{"formula": "c-boron arsenide", "case": "B-site Re (Re_B)", "xc": "DFT-HSE06", "nearest-neighbour Re–As distance, charge state 0 [Å]": 2.28, "Re dopant offset from the lattice site at q = 0 [Å]": 0.04}